First-principles data

Calculations on the etch step F2(g) → F (on a further Si and a further Si) + F (on the site's own Si), with the surface's Si-Si parted (the first reaction of F2 near the Si-Si back bond of (*Si)2SiF2; once the site has reacted with 1 F2) on Si(100)-(2×1), with one F on each dimer atom (1.18 nm² cell) with rev-vdW-DF2//r2SCAN+rVV10 (remark: r2SCAN+rVV10 missed its lab check on barriers; another bond may react more easily; the saddle may be that of another motion) yield an Ea from the adsorbed state of 0.05 eV, an ETS − E_separated reactants of -0.05 eV, a reverse reaction barrier of 5.66 eV and a largest cumulative energy rise between any state and a later one on the reaction pathway of 0.05 eV.

Calculations on substitutional Nb at the Ti site 1.8 Å below the Si-terminated C54-TiSi2(111) surface (cell edges a₀ < b₀ < c₀) with rev-vdW-DF2 (remark: this method missed its lab check on pure metals; the clean surface is partly reconstructed; reference state: run without spin, though it may be magnetic) yield a seg. energy (ref. like site at depth 4.7 Å, negative favors this site) of 0.10 eV.

With r2SCAN on HSE06 geometries, we obtain for B on Si's site next to a vacancy of O in alpha-quartz SiO2 (P3221) (charge 0, spin 1/2, about C1 symmetry, nucleus: O with 1 B at 1.36 Å and 1 Si at 1.62 Å, 3.55 Å from the atom with the most spin) (remark: in a test radical the isotropic part was over 25% off the all-electron value) an a_iso(¹⁷O) of -7.95 MHz and an A_dip(¹⁷O) (A∥ = A_iso + 2A_dip) of -1.70 MHz.

Calculations on Sb on Se's site in 2H-WSe2 (P63/mmc) with HSE06 (remark: not checked against measurements) yield a most positive thermodynamically stable charge state of 0.00 e and a lower limit of the stable charge states of -1 e.

With ωB97M-V//ωB97X-D3(BJ), we obtain for bond cleavage in gaseous RuO2H2⁻ yielding RuO2H⁻ and a neutral H atom (remark: not checked against measurements) an E_diss at 0 K of 2.14 eV.

Calculations on an isolated pair of neutral Se and Sn atoms (lowest electronic state found, classical scattering by the repulsive part of the potential, by centre-of-mass energy) with scalar-relativistic PBE0 (remark: not checked against measurements) yield a momentum-transfer cross section at 100 eV of 4.76 Å², a momentum-transfer cross section at 300 eV of 3.04 Å², a momentum-transfer cross section at 1000 eV of 1.71 Å² and a momentum-transfer cross section at 3000 eV of 0.893 Å².

With RPBE//r2SCAN+rVV10, we obtain for the reaction N2H4 → NH2* + NH2* (dissociative adsorption) on uncovered Rh(111) surface (0.99 nm² simulation cell) (remark: not checked against measurements; its electronic state is in doubt; r2SCAN+rVV10's magnetism here may be an artefact) an adsorption energy before reaction, E(adsorbed) − E(separated) of -0.57 eV and an energy of reaction, from isolated reactants to product of -1.78 eV.

With r2SCAN+rVV10, we obtain for one Au atom on free-standing monolayer 1T-ZrS2 with one S vacancy in the upper face (at the transition state for passing through) (remark: the spin state depends on the k-mesh) an Au magnetic moment (Hirshfeld) of 0.02 μB and a N↑ − N↓ of 1 μB.

Calculations on an In atom (bonded to 5 O at 2.04 to 2.47 Å and 1 F at 2.19 Å; bonded to the added F; at the interface) at an O vacancy with added 2 F (charge 0; 2.0 Å into the amorphous InGaZnO4 from the interface) in a stack of simulation model 2 of a non-crystalline SiO2 layer over non-crystalline InGaZnO4 with r2SCAN ΔSCF on HSE06 geometries (remark: atoms' shifts narrowly missed their lab check; one small model of the interface) yield an In 3d BE shift (reference: mean peak position inside the amorphous InGaZnO4, defect absent) of 0.33 eV.

Calculations on the gas-phase dissociation AlMePh → AlMe + Ph with r2SCAN-D4//ωB97X-D3(BJ) (remark: not checked against measurements) yield a bond dissociation energy D_0 of 2.42 eV.

Calculations on a Zn atom (bonded to 4 O; 2.63 Å from the defect) at interstitial H (charge -1; as a hydroxyl; nearest metals Zn at 2.5 Å, Zn at 2.5 Å, Zn at 2.5 Å, Zn at 2.6 Å and Zn at 3.1 Å) in amorphous In-Ga-Zn-O (In:Ga:Zn = 1:1:4) with r2SCAN (remark: such values missed their lab check; a learned potential made the glass; metals trap two of the electrons, and in HSE06 such forms are almost never as stable as charge +1; the sign means little, as η is near 1) yield a C_Q (e²qQ/h) of ⁶⁷Zn of 20.3 MHz and a quadrupole asymmetry parameter η of 0.94.

Calculations on an aluminum self-interstitial in RhAl (Pm-3m) with LAK + defect scattering theory (remark: not checked against measurements; a host atom left its site as it relaxed) yield a residual resistivity per atomic percent in the dilute limit of 27.2 μΩ cm per at.%.

Calculations on polar orthorhombic (Pca21) ZrO2 with Ce on 6.25% of the cation sites (clamped to the polar phase's (111) plane at -2% biaxial strain, in its own lowest orientation, one quasi-random Zr30Ce2O64 cell) with r2SCAN+rVV10 (remark: not checked against measurements) yield an energy relative to the polar orthorhombic Pca2_1 film of -0.3 meV per formula unit.

Calculations on Al (Fm-3m) (tensile loading in the [211] direction, uniaxial stress state) with PBEsol (remark: past the first instability in r2SCAN) yield a true tensile stress σ at ε = 15% of 7.30 GPa, a true tensile stress σ at ε = 17.5% of 7.43 GPa, a true tensile stress σ at ε = 20% of 7.37 GPa and a true tensile stress σ at ε = 22.5% of 7.12 GPa.

Calculations on an isolated slab with 6 metal-atom layers built from bulk ferroelectric Pca21 ZrO2 in the (001) orientation (polar axis c, with 2 × (O added as a peroxide) on each face per 27 Å² cell, faces named by its polarization as cut) with r2SCAN+rVV10 (remark: not checked against measurements; the film left that phase as it relaxed, and what it became depends on the search) yield a d_1,2 (cation layers numbered from the P+ surface) of 2.644 Å, a d_2,3 (cation layers numbered from the P+ surface) of 2.653 Å, a d_3,4 (cation layers numbered from the P+ surface) of 2.650 Å, a d_4,5 (cation layers numbered from the P+ surface) of 2.653 Å and a d_5,6 (cation layers numbered from the P+ surface) of 2.644 Å.

Calculations on the gas-phase reaction CHCCHCHCCH → CHCCCCCH + H2 with optB88-vdW//PBE0-D3(BJ) (remark: not checked against measurements) yield a reaction enthalpy ΔrH at T = 298 K of 132.6 kJ mol⁻¹.

Calculations on Ga-substituted polar orthorhombic ZrO2 with Ga on 6.25% of cation sites and 1.56% of the O sites vacant to compensate it ((001)-oriented film at +3% biaxial strain, single Zr30Ga2O63 special quasirandom structure) with PBEsol (remark: not checked against measurements; the polar phase is strongly distorted) yield an a of 5.405 Å, a unit-cell edge b of 5.192 Å and a lattice parameter c of 4.982 Å.

With LC-ωPBE-D3(BJ)/SMD//B3LYP-D4, we obtain for the cleavage of the Si–O bond by HF in water for the Si(OSiH3)F2-OSiH3 cluster model of SiO2 (4 additional explicit H₂O, etchant at 1 mol L⁻¹, associative reaction path) (remark: this method missed its lab check) a fourth transition-state free energy with respect to infinitely separated reactants (silicon–oxygen bond cleavage, 25 °C) of 41.0 kJ mol⁻¹ and a Gibbs free energy change from the separated reactants to the product complex at 25 °C of 31.1 kJ mol⁻¹.

Calculations on the gas-phase reaction AlCl2(NEtMe) → AlHCl2 + MeN=CHMe with transition-state theory on CCSD(T)//PBE0-D3(BJ) (remark: not checked against measurements; the saddle lies below the separated products) yield a log10 of the high-pressure-limit rate constant in s⁻¹ at 200 °C of -3.8, a log10 of the high-pressure-limit rate constant in s⁻¹ at 300 °C of -0.8 and a log10 of the high-pressure-limit rate constant in s⁻¹ at 400 °C of 1.3.

Calculations on an intermediate in the gas-phase exchange of ligands between TiBr4 and AlI3 to give TiBr3I and AlBrI2 (spin multiplicity 1, containing both the breaking and the forming bonds) with PW6B95-D3(BJ)//ωB97X-D3(BJ) (remark: not checked against measurements) yield a relative enthalpy ΔH at 298 K (isolated reactants taken as zero) of -53.2 kJ mol⁻¹.

Calculations on bis(dimethylamino)dimethylsilane adsorbed on bare Cu(111) slab (0.88 nm² periodic slab model) with RPBE//r2SCAN+rVV10 (remark: not checked against measurements) yield a molecular E_ads, negative for exothermic adsorption of 1.22 eV.

Calculations on P solute atom at the [1-10]-axis Σ3 symmetric tilt CSL boundary on the (112) plane of bcc Mo (most stable solute configuration, Γ = 1/0.73 atoms/nm²) with r2SCAN yield a d_min(P-Mo) at the P solute of 2.58 Å, a P solute charge from Bader analysis of -1.05 e and a volume of the Voronoi polyhedron around the P solute of 15.3 Å^3.

With PW6B95-D3(BJ)//ωB97X-D3(BJ), we obtain for the intermediate complex on the reactant side of the transition state for the gas-phase insertion MoCl4 + SiF2 → Mo(SiClF2)Cl3 (triplet electronic state) (remark: not checked against measurements) a relative enthalpy ΔH at 298 K (isolated reactants taken as zero) of -27.7 kJ mol⁻¹.

Calculations on the reaction Si-O + HBr → Si-Br + H-O of one molecule with one Si-O bond in amorphous phosphosilicate with a 1:8 phosphorus-to-silicon atom ratio (represented by Si32P4O74) (attack on Si bonded to 4 O, cleaving one typical 1.61 Å bond to O that bridges 2 Si at 162°) with transition-state theory on r2SCAN+rVV10 (remark: not checked against measurements; the glass is a bond-switching model; the attacked bond doesn't fully break; no tunnelling or back reaction) yield a log10 of the pre-exponential factor in s⁻¹ at 25 °C, including the zero-point contribution of 11.0, a log₁₀ k (k in s⁻¹, from the reactant complex, 400 °C) of -4.0, a log10(r/s⁻¹) for the per-bond rate r at 400 °C and an equilibrium gas pressure of 1 bar of -8.6, a log10 of the pre-exponential factor in s⁻¹ at 400 °C, including the zero-point contribution of 11.7, a log₁₀ k (k in s⁻¹, from the reactant complex, 900 °C) of 2.9 and a log10(r/s⁻¹) for the per-bond rate r at 900 °C and an equilibrium gas pressure of 1 bar of -2.5.

With B2GP-PLYP-D3(BJ)//ωB97X-D3(BJ), we obtain for the gas-phase dissociative electron attachment e⁻ + GaH2(NEtMe) → GaH(NEtMe)⁻ + H (remark: not checked against measurements) a thermodynamic threshold (T = 0 K) of 2.16 eV.

With r2SCAN, we obtain for F on O's site in a stack of amorphous HfO2 between Pt(111) electrodes (2.7 Å from the electrode's outer plane at interface 1, at a site bonded to 2 Hf + 1 Pt, 9.9×10¹³ per cm²) (remark: one site in one model) a Bader electrons gained by the electrode from the defect of 0.44, a d_min of the F atom (bond to Hf) of 2.08 Å and a qB(F), the net Bader charge of -0.79 e.

Calculations on a carbon-for-oxygen substitution in ZnO (neutral defect with 2 unpaired electrons, concentration 1 × 10²⁰ cm⁻³) with HSE06 (partly with r2SCAN force constants) + T-matrix and Boltzmann transport (remark: the same calculation in r2SCAN missed its lab check; leaves out scattering by the defect's spin or reorientation; the change in the bonds probably reaches beyond the atoms calculated; from a small supercell, whose images affect the defect strongly; the longest shear waves are probably too slow) yield an average phonon-defect scattering rate at 0.5 THz of 0.45 ns⁻¹ and an average phonon-defect scattering rate at 1 THz of 5.0 ns⁻¹.

Calculations on the reaction CoCp(CO)2 → Co(C5H5)(CO)* + CO* (CoCp(CO)2 = dicarbonyl(cyclopentadienyl)cobalt) at a full inhibitor layer of bis(dimethylamino)dimethylsilane (bound by SiMe2(NMe2)2 → SiC6H17N2* + ½ H2; 1.9 per nm²) on bare Ru(0001) slab (1.57 nm² periodic slab model) with r2SCAN+rVV10 (remark: the inhibitors move aside, over an unknown barrier) yield a transition-state Bader charge of the reacting Ru atom of 0.23 e, a transition-state Bader charge of the reacting Co atom of 0.57 e and a transition-state Bader charge of the reacting C atom of 0.58 e.

With RPBE//r2SCAN+rVV10, we obtain for the reaction Br(g) → Br(surface) on initially bare Ir(111), after adsorbing 1.3 Br per nm² (0.76 nm² cell) (remark: r2SCAN+rVV10 missed its lab check) a ΔEr averaged over coverage from 0 to this value of -2.36 eV.

Calculations on CH3Cl adsorbed on Al-terminated theta-CuAl2(001) with optB88-vdW//rev-vdW-DF2 (remark: the same calculation in rev-vdW-DF2 missed its lab check on binding energies) yield a harmonic ΔG_ads at 200 °C, 10 Pa of 0.66 eV, a harmonic ΔG_ads at 300 °C, 10 Pa of 0.86 eV and a harmonic ΔG_ads at 400 °C, 10 Pa of 1.06 eV.

Calculations on Cu substituting for one Ru atom at a depth of 2.1 Å in Al/Ru-terminated RuAl(110) with BEEF-vdW on rescaled rev-vdW-DF2 geometries (remark: the same calculation in rev-vdW-DF2 missed its lab check on pure metals) yield a substitutional formation energy E_form (Cu supplied by solid copper, Ru removed to solid ruthenium) of 0.25 eV and a seg. energy (ref. like site at depth 4.2 Å, negative favors this site) of -0.13 eV.

Calculations on aluminum at an interstitial site in greenockite (CdS) (at the chemical-potential limit giving the lowest formation energy, Δμ(Al) = -0.9 eV (elemental reference)) with r2SCAN+rVV10 with HSE06 band edges (remark: a lower state may be missing; the guest may have taken a host atom's site; not checked against measurements) yield a formation energy at the VBM for charge state +2 of -0.90 eV and a formation energy at the VBM for charge state +1 of 0.77 eV.